Calculated properties

## ordered NiGe$_{0.5}$Si$_{0.5}$ (No. 26), (001)-plane biaxial strain: -2.4%
DFT (PBEsol) results
average DOS within approximately ±0.2 eV of the Fermi level: 0.265 states/eV per atom
total energy per atom referenced to zero strain: 9.011 meV/atom
mean in-plane stress (negative in compression): -4.631 GPa

## cubic perovskite strontium titanium trioxide, under uniaxial strain of -0.8% in the [111] direction
GW (G0W0 from PBE) results
computed minimum vertical band gap: 3.652 eV
measured: unstrained SrTiO3 (cubic perovskite, Pm-3m): smallest direct gap = 3.75 eV (Γ-Γ)

## cesium hexaiodoplatinate(IV) (No. 225), +2.4% biaxial strain parallel to (111), zero out-of-plane strain
r2SCAN+rVV10 results
remark: doubtful
direction-averaged hole mass m$_{h}$ (harmonic mean): 0.935 m₀

## MgHgSeTe (No. 25)
PET-OMat-S (machine-learned potential) results
arithmetic mean of the Voigt and Reuss shear moduli: 13.68 GPa
aggregate Young's modulus Y (VRH): 36.65 GPa
Voigt-Reuss-Hill Poisson ratio ν$_{VRH}$: 0.339
polycrystalline P-wave velocity: 3.173 km s⁻¹
transverse wave speed c$_{T}$ in a polycrystalline solid: 1.566 km s⁻¹
Debye temperature derived from elastic moduli: 164.7 K

## Ba2MnB2O6 (R-3m)
PBE+U results
net magnetization: 0.00 Bohr magnetons per atom

## ordered WS$_{1.5}$Se$_{0.5}$ (No. 156), under uniaxial strain of +2% in the [11$\bar{2}$0] direction
PBE+D3(BJ) results
V/N: 18.2 Å³ per atom

## La2ScAlO6 (P4/mmm)
r2SCANh results
computed minimum vertical band gap: 4.215 eV

## NiPd$_{2}$Zn (No. 123), in the NiCu$_{2}$Zn lattice
DFT (PBEsol) results
net magnetization: 0.15 Bohr magnetons per atom